Calculated properties

| formula | space group | case | measured | method | remark | result |
|---|---|---|---|---|---|---|
| Al6ScY | P4/mmm | - | - | r²SCAN | - | density of states within about 0.2 eV of the Fermi energy 0.293 states/eV per atom |
| Cu2Pd6B | Fm-3m | (001) plane strained biaxially by +3%, remaining dimensions unchanged | - | r²SCAN | - | density of states within about 0.2 eV of the Fermi energy 0.459 states/eV per atom; mean in-plane stress σ∥ (positive = tensile) 8.904 GPa |
| Ag3Ti2 | Cmcm | - | - | SCAN+rVV10 | - | density of states within about 0.2 eV of the Fermi energy 0.519 states/eV per atom; spin polarization P close to the Fermi level 2.65 %; largest single-site spin moment (m_max) 0.892 μB |
| GeTe | Pmma | - | - | rev-vdW-DF2 | - | density of states within about 0.2 eV of the Fermi energy 0.257 states/eV per atom; mean Fermi velocity ⟨vF⟩ 3.909 10⁵ m/s |
| NbIr2 | C2/m | on the lattice of CrIr2 | - | HSE | - | density of states within about 0.2 eV of the Fermi energy 0.614 states/eV per atom |
| WNb6 | I4/mmm | - | - | optB88-vdW | - | density of states within about 0.2 eV of the Fermi energy 1.286 states/eV per atom |
| Mg2Pt3Si | R-3m | - | - | r²SCAN | - | density of states within about 0.2 eV of the Fermi energy 0.231 states/eV per atom |
| TaHf2VSi4 | Pmmm | under an applied pressure of 12 GPa | - | r²SCAN | - | density of states within about 0.2 eV of the Fermi energy 0.418 states/eV per atom |
| CaTeSe2 | P4mm | constrained to the BaTeSe2 lattice | - | BEEF-vdW | doubtful: the k-mesh, or the interpolation on it, may be too coarse | density of states within about 0.2 eV of the Fermi energy 0.020 states/eV per atom |
| Cu4PdSr | P-6m2 | - | - | rSCAN | doubtful: the k-mesh, or the interpolation on it, may be too coarse | density of states within about 0.2 eV of the Fermi energy 0.284 states/eV per atom |
| GaZn3Y4 | R-3m | - | - | mBEEF | - | density of states within about 0.2 eV of the Fermi energy 0.800 states/eV per atom |
| Cu3IrTa4 | Pmmm | +0.75% strain applied along the [010] axis | - | rev-vdW-DF2 | - | density of states within about 0.2 eV of the Fermi energy 0.752 states/eV per atom |
| Mn3B4 | Immm | -1% biaxial strain in the (010) plane | unstrained Mn3B4 (orthorhombic, Immm): ordered moment 0.44 μB (for Mn, 4.2 K, Mn II site) | r²SCAN | - | density of states within about 0.2 eV of the Fermi energy 0.330 states/eV per atom; spin polarization P close to the Fermi level 0.85 %; largest single-site spin moment (m_max) 2.304 μB |
| Pt5Ag | P4/mmm | - | - | rSCAN | - | density of states within about 0.2 eV of the Fermi energy 1.353 states/eV per atom |
| Al3NiMn2 | P4/mmm | - | - | GGA-PBEsol | - | density of states within about 0.2 eV of the Fermi energy 0.494 states/eV per atom; spin polarization P close to the Fermi level -28.86 %; G_Hill 85.11 GPa; VRH Young's modulus 214.6 GPa; elastic stiffness constant C11 283.4 GPa; elastic stiffness constant C12 79.11 GPa |
| PtZrGe2 | P4/nmm | under an applied pressure of 8 GPa | - | GGA-PBEsol | - | density of states within about 0.2 eV of the Fermi energy 0.432 states/eV per atom |